Calculated properties

Calculations on a shorted capacitor of polar (Pca21) Hf0.5Zr0.5O2 (001) between W(110) electrodes (8 cation planes thick, ordered alloy, bcc W strained to fit the film, abrupt single-domain model, polarization counted from cubic fluorite, with 1 O added for each outermost cation at its top interface, polarized away from the top interface, at the interface that the polarization points away from) with r2SCAN+rVV10 (remark: not checked against measurements) yield a distance between the film's outermost cation plane and the first electrode plane of 3.07 angstrom, an intralayer buckling of the electrode's 1st layer of 0.31 angstrom, a Bader charge summed over the near half of the electrode, per interface area of 9.86 e/nm², a mean QTAIM charge of the outermost O atoms in the film of -1.19 e and a furthest extent of the film's oxygen beyond its last cation layer towards the electrode of 1.86 angstrom.
With r2SCAN+rVV10, we obtain for a shorted capacitor of polar (Pca21) HfO2 (001) between LaO-ended LaNiO3(001) electrodes (8 cation planes thick, cubic perovskite LaNiO3 strained to fit the film, abrupt single-domain model, polarization counted from cubic fluorite, at the interface that the polarization points toward) (remark: not checked against measurements; the electrode is strained by up to 6.6%; an electrode reconstructed) a distance between the film's outermost cation plane and the first electrode plane of 1.92 angstrom, an intralayer buckling of the electrode's 1st layer of 1.39 angstrom, a Bader charge summed over the near half of the electrode, per interface area of -1.63 e/nm², a mean QTAIM charge of the outermost O atoms in the film of -1.34 e and a furthest extent of the film's oxygen beyond its last cation layer towards the electrode of 0.85 angstrom.
Calculations on a short-circuited IrAl(001)/Al0.67Sc0.33N(0001)/IrAl(001) capacitor with a wurtzite film and Al-terminated electrodes (8 cation planes thick, ordered alloy with zigzag chains of the rarer cation, CsCl-type IrAl strained to fit the film, abrupt single-domain model, at the interface that the polarization points toward) with r2SCAN+rVV10 (remark: not checked against measurements; the electrode is strained by up to 5.7%) yield a distance between the film's outermost cation plane and the first electrode plane of 2.75 angstrom, an intralayer buckling of the electrode's 1st layer of 0.13 angstrom, a Bader charge summed over the near half of the electrode, per interface area of -3.60 e/nm², a mean QTAIM charge of the outermost N atoms in the film of -2.23 e and a furthest extent of the film's nitrogen beyond its last cation layer towards the electrode of -0.49 angstrom.
Calculations on a short-circuited TiN(111)/Al0.67Sc0.33N(0001)/TiN(111) capacitor with a wurtzite film and Ti-terminated electrodes (8 cation planes thick, ordered alloy with zigzag chains of the rarer cation, at +1% biaxial strain, rock-salt TiN strained to fit the film, abrupt single-domain model, at the interface that the polarization points toward) with r2SCAN+rVV10 (remark: not checked against measurements) yield a distance between the film's outermost cation plane and the first electrode plane of 2.59 angstrom, an intralayer buckling of the electrode's 1st layer of 0.21 angstrom, a Bader charge summed over the near half of the electrode, per interface area of 0.20 e/nm², a mean QTAIM charge of the outermost N atoms in the film of -2.23 e and a furthest extent of the film's nitrogen beyond its last cation layer towards the electrode of -0.49 angstrom.
Calculations on a short-circuited TiN(111)/Ga0.67Sc0.33N(0001)/TiN(111) capacitor with a wurtzite film and N-terminated electrodes (8 cation planes thick, ordered alloy with zigzag chains of the rarer cation, rock-salt TiN strained to fit the film, abrupt single-domain model, at the interface that the polarization points toward) with r2SCAN+rVV10 (remark: not checked against measurements) yield a distance between the film's outermost cation plane and the first electrode plane of 1.98 angstrom, an intralayer buckling of the electrode's 1st layer of 0.02 angstrom, a Bader charge summed over the near half of the electrode, per interface area of -4.90 e/nm², a mean QTAIM charge of the outermost N atoms in the film of -1.63 e and a furthest extent of the film's nitrogen beyond its last cation layer towards the electrode of -0.62 angstrom.
Calculations on a shorted capacitor of tetragonal (P4mm) BaTiO3 (001) between SrO-ended SrRuO3(001) electrodes (17 cation planes thick, ending in TiO2, cubic perovskite SrRuO3 strained to fit the film, abrupt single-domain model, with Hf in place of all the outermost cations at its top interface, polarized away from the top interface, at the interface that the polarization points toward) with r2SCAN+rVV10 (remark: not checked against measurements) yield a distance between the film's outermost cation plane and the first electrode plane of 1.88 angstrom, an intralayer buckling of the electrode's 1st layer of 0.09 angstrom, a Bader charge summed over the near half of the electrode, per interface area of 0.85 e/nm², a mean QTAIM charge of the outermost O atoms in the film of -1.31 e and a furthest extent of the film's oxygen beyond its last cation layer towards the electrode of -0.06 angstrom.
Calculations on a shorted capacitor of wurtzite Al0.75Y0.25N (0001) between N-ended TaN(111) electrodes (8 cation planes thick, ordered alloy with zigzag chains of the rarer cation, rock-salt TaN strained to fit the film, abrupt single-domain model, at the interface that the polarization points away from) with r2SCAN+rVV10 (remark: not checked against measurements; the electrode is strained by up to 7.8%; an electrode reconstructed) yield a distance between the film's outermost cation plane and the first electrode plane of 2.93 angstrom, an intralayer buckling of the electrode's 1st layer of 0.16 angstrom, a Bader charge summed over the near half of the electrode, per interface area of 2.07 e/nm², a mean QTAIM charge of the outermost N atoms in the film of -2.09 e and a furthest extent of the film's nitrogen beyond its last cation layer towards the electrode of 0.55 angstrom.
Calculations on ferroelectric t-KNbO3(001) (P4mm) between (001)-oriented silver plates with no voltage across them (17 cation planes thick, ending in KO, fcc Ag strained to fit the film, abrupt single-domain model, at the interface that the polarization points toward) with r2SCAN+rVV10 (remark: not checked against measurements) yield a distance between the film's outermost cation plane and the first electrode plane of 2.69 angstrom, an intralayer buckling of the electrode's 1st layer of 0.51 angstrom, a Bader charge summed over the near half of the electrode, per interface area of 1.02 e/nm², a mean QTAIM charge of the outermost O atoms in the film of -1.18 e and a furthest extent of the film's oxygen beyond its last cation layer towards the electrode of 0.12 angstrom.
With r2SCAN+rVV10, we obtain for a tetragonal P4mm PbTiO3(001) slab between two Rh-terminated RhAl(001) contacts held at the same potential (16 cation planes thick, ending in TiO2 below and PbO above, CsCl-type RhAl strained to fit the film, abrupt single-domain model, polarized toward the top interface, at the interface that the polarization points toward) (remark: not checked against measurements; the electrode is strained by up to 7.8%) a distance between the film's outermost cation plane and the first electrode plane of 2.61 angstrom, an intralayer buckling of the electrode's 1st layer of 0.07 angstrom, a Bader charge summed over the near half of the electrode, per interface area of -1.71 e/nm², a mean QTAIM charge of the outermost O atoms in the film of -1.16 e and a furthest extent of the film's oxygen beyond its last cation layer towards the electrode of -0.44 angstrom.
Calculations on a zero-bias MIM junction of FE Hf0.5Zr0.5O2(001) (Pca2_1) with Nb(110) on both sides (8 cation planes thick, ordered alloy, bcc Nb strained to fit the film, abrupt single-domain model, polarization counted from cubic fluorite, at the interface that the polarization points away from) with r2SCAN+rVV10 (remark: not checked against measurements) yield a distance between the film's outermost cation plane and the first electrode plane of 2.86 angstrom, an intralayer buckling of the electrode's 1st layer of 0.19 angstrom, a Bader charge summed over the near half of the electrode, per interface area of 4.71 e/nm², a mean QTAIM charge of the outermost O atoms in the film of -1.36 e and a furthest extent of the film's oxygen beyond its last cation layer towards the electrode of 1.64 angstrom.
With r2SCAN+rVV10, we obtain for a zero-bias MIM junction of FE Hf0.5Zr0.5O2(001) (Pca2_1) with Rh(111) on both sides (8 cation planes thick, ordered alloy, fcc Rh strained to fit the film, abrupt single-domain model, polarization counted from cubic fluorite, at the interface that the polarization points toward) (remark: not checked against measurements; the electrode is strained by up to 5.4%) a distance between the film's outermost cation plane and the first electrode plane of 2.46 angstrom, an intralayer buckling of the electrode's 1st layer of 0.42 angstrom, a Bader charge summed over the near half of the electrode, per interface area of -1.93 e/nm², a mean QTAIM charge of the outermost O atoms in the film of -1.22 e and a furthest extent of the film's oxygen beyond its last cation layer towards the electrode of 0.36 angstrom.
With r2SCAN+rVV10, we obtain for a shorted capacitor of wurtzite Al0.67Sc0.33N (0001) on Pt(111) and under Al(111) (8 cation planes thick, ordered alloy with zigzag chains of the rarer cation, fcc Pt and fcc Al strained to fit the film, abrupt single-domain model, polarized away from the top interface, at the interface that the polarization points toward) (remark: not checked against measurements; an electrode reconstructed) a distance between the film's outermost cation plane and the first electrode plane of 2.41 angstrom, an intralayer buckling of the electrode's 1st layer of 0.09 angstrom, a Bader charge summed over the near half of the electrode, per interface area of -5.38 e/nm², a mean QTAIM charge of the outermost N atoms in the film of -2.18 e and a furthest extent of the film's nitrogen beyond its last cation layer towards the electrode of -0.49 angstrom.